Computed values

Crystal; Method; Remark; Result
glassy Se-Ga-Sn-In (13 at.% Ga, 11 at.% Sn and 9 at.% In, balance Se); r2SCAN+rVV10; a learned potential made the glass; "ρ 5.011 g/cc; Young's modulus (Y) 26.0 GPa; average bond length 2.574 Å; ΔE_form -0.404 eV per atom"
amorphous Si48Al47P5 oxide; r2SCAN+rVV10; a learned potential made the glass; "ρ 2.498 g/cc; Young's modulus (Y) 82.6 GPa; average cation coordination number 4.13; average bond length 1.697 Å; ΔE_form -3.00 eV per atom"
glassy Se-Ge-Te (21 at.% Ge and 11 at.% Te, balance Se); r2SCAN+rVV10; a learned potential made the glass; "ρ 4.394 g/cc; Young's modulus (Y) 14.7 GPa; mean coordination 2.43; average bond length 2.415 Å; ΔE_form -0.103 eV per atom"
glassy Bi-Nb-Ti-Al-O (cation ratio Bi:Nb:Ti:Al = 57:25:13:5); r2SCAN+rVV10; a learned potential made the glass; "ρ 6.934 g/cc; Young's modulus (Y) 57.6 GPa; average cation coordination number 5.50; average bond length 2.159 Å; ΔE_form -2.17 eV per atom"
glassy In-Si-Ge-O (cation ratio In:Si:Ge = 57:28:15); r2SCAN+rVV10; a learned potential made the glass; "ρ 5.241 g/cc; Young's modulus (Y) 85.7 GPa; average cation coordination number 5.03; average bond length 1.991 Å; ΔE_form -2.13 eV per atom"
glassy Si31.5Al8.4O29.5N30.7; r2SCAN+rVV10; a learned potential made the glass; "ρ 2.837 g/cc; Young's modulus (Y) 173 GPa; average cation coordination number 4.04; average bond length 1.725 Å; ΔE_form -1.96 eV per atom"
amorphous Sn56Ga23In21 oxide; r2SCAN+rVV10; a learned potential made the glass; "ρ 6.278 g/cc; Young's modulus (Y) 116 GPa; average cation coordination number 5.58; average bond length 2.056 Å; ΔE_form -1.80 eV per atom"
glassy Ba-Si-Al-O (cation ratio Ba:Si:Al = 39:35:26); r2SCAN+rVV10; a learned potential made the glass; "ρ 3.966 g/cc; Young's modulus (Y) 60.7 GPa; average cation coordination number 5.33; average bond length 2.281 Å; ΔE_form -3.22 eV per atom"